| compound | space group | functional | result |
|---|---|---|---|
| NpIn2LiCl6 | C2/m | r²SCAN+rVV10 | abs(m_spin) on Np (SOC) 3.53 Bohr magnetons; net spin magnetic moment including spin–orbit interaction 3.88 μB per formula unit |
| ScPtCa2O6 | P21/c | DFT (r2SCAN) | abs(m_spin) on Pt (SOC) 0.00 Bohr magnetons; net spin magnetic moment including spin–orbit interaction 0.00 μB per formula unit |
| OsCoYb2O6 | P-1 | r²SCAN+U | abs(m_spin) on Yb (SOC) 0.45 Bohr magnetons; abs(m_spin) on Co (SOC) 2.56 Bohr magnetons; abs(m_spin) on Os (SOC) 1.22 Bohr magnetons |
| CoPt4 | I4/mmm | DFT (r2SCAN) | abs(m_spin) on Co (SOC) 2.24 Bohr magnetons; net spin magnetic moment including spin–orbit interaction 3.08 μB per formula unit |
| PtNiFeMo | I-4m2 | DFT (r2SCAN) | abs(m_spin) on Mo (SOC) 0.45 Bohr magnetons; abs(m_spin) on Fe (SOC) 2.83 Bohr magnetons; abs(m_spin) on Ni (SOC) 0.29 Bohr magnetons; net spin magnetic moment including spin–orbit interaction 2.45 μB per formula unit |
| Fe2RaS4 | I4/m | DFT (r2SCAN) | abs(m_spin) on Fe (SOC) 3.17 Bohr magnetons |
| Ru5CoHf6 | Immm | DFT (r2SCAN) | abs(m_spin) on Co (SOC) 1.52 Bohr magnetons |
| Sn2Ni5Ba | Immm | DFT (r2SCAN) | abs(m_spin) on Ni (SOC) 0.10 Bohr magnetons; net spin magnetic moment including spin–orbit interaction 0.48 μB per formula unit |
| VS4I | P-1 | r²SCAN+rVV10 | abs(m_spin) on V (SOC) 0.61 Bohr magnetons |
| IrSrO3 | Cmcm | DFT (r2SCAN) | abs(m_spin) on Ir (SOC) 0.31 Bohr magnetons |
| Mn3Pt7 | C2/m | DFT (r2SCAN) | abs(m_spin) on Mn (SOC) 4.05 Bohr magnetons |
| PaYS3 | Pnma | DFT (r2SCAN) | abs(m_spin) on Pa (SOC) 0.85 Bohr magnetons |
| Ti2PtIn | P4/mmm | DFT (r2SCAN) | abs(m_spin) on Ti (SOC) 0.76 Bohr magnetons |
| Sn2Mn3Ge | P6/mmm | DFT (r2SCAN) | abs(m_spin) on Mn (SOC) 2.78 Bohr magnetons; abs(m_spin) on Ge (SOC) 0.27 Bohr magnetons; net spin magnetic moment including spin–orbit interaction 7.57 μB per formula unit |
| UPbCs2S4 | P2/m | r²SCAN+rVV10 | abs(m_spin) on U (SOC) 1.80 Bohr magnetons |
| Hg2AgBr6 | C2/c | r²SCAN+rVV10 | abs(m_spin) on Ag (SOC) 0.26 Bohr magnetons |
| HfMnMgSe4 | Imma | DFT (r2SCAN) | abs(m_spin) on Mn (SOC) 4.39 Bohr magnetons |
| PuMnBaSe4 | P21/m | r²SCAN+rVV10 | abs(m_spin) on Mn (SOC) 3.89 Bohr magnetons; abs(m_spin) on Pu (SOC) 4.64 Bohr magnetons |
| MnSb4SeS6 | C2/m | r²SCAN+rVV10 | abs(m_spin) on Mn (SOC) 4.26 Bohr magnetons |
| GdTe | Fm-3m | r²SCAN+rVV10 | abs(m_spin) on Gd (SOC) 7.12 Bohr magnetons |
| Sn3Pt4NiBa2 | P-4m2 | DFT (r2SCAN) | abs(m_spin) on Ni (SOC) 0.99 Bohr magnetons; net spin magnetic moment including spin–orbit interaction 1.11 μB per formula unit |
| Mo2TaTe2Se4 | P3m1 | r²SCAN+rVV10 | abs(m_spin) on Ta (SOC) 0.00 Bohr magnetons; net spin magnetic moment including spin–orbit interaction 0.00 μB per formula unit |
| UAg2KCl8 | P-1 | r²SCAN+U | abs(m_spin) on U (SOC) 1.05 Bohr magnetons; net spin magnetic moment including spin–orbit interaction 0.94 μB per formula unit |
| UBa2S6 | P42/nmc | r²SCAN+rVV10 | abs(m_spin) on U (SOC) 1.76 Bohr magnetons; net spin magnetic moment including spin–orbit interaction 1.90 μB per formula unit |